BaScSn in I4/mmm by r²SCAN+rVV10 -> formation energy -0.69 eV per atom
Gd<sub>2</sub>Pt in Pnma by r2SCAN meta-GGA -> formation energy -0.92 eV per atom
RbGdO<sub>2</sub> in R-3m by r2SCAN meta-GGA -> formation energy -2.86 eV per atom
Y<sub>2</sub>HgO<sub>4</sub> in P-3m1 by r2SCAN meta-GGA -> formation energy -2.90 eV per atom
chalcopyrite cadmium silicon arsenide by r²SCAN+rVV10 -> formation energy -0.19 eV per atom [expt.: formation enthalpy -74.5 kJ/mol]
Cs3Li2Tl5O10 in P3m1 by r2SCAN meta-GGA -> formation energy -1.10 eV per atom
Hf<sub>2</sub>Bi in I4/mmm by r²SCAN+rVV10 -> formation energy -0.20 eV per atom
Pt<sub>2</sub>BiSb in P-6m2 by r²SCAN+rVV10 -> formation energy -0.33 eV per atom
Pb<sub>2</sub>CoNbO<sub>6</sub> in I4mm by r²SCAN+U -> formation energy -1.89 eV per atom
Ba<sub>2</sub>NiO<sub>3</sub> in Immm by r²SCAN+U -> formation energy -2.25 eV per atom
DySiTe3 in P-31m by r2SCAN meta-GGA -> formation energy -0.80 eV per atom
PtW<sub>6</sub>Mo<sub>12</sub>Se<sub>36</sub> in P3m1 by r²SCAN+rVV10 -> formation energy -0.66 eV per atom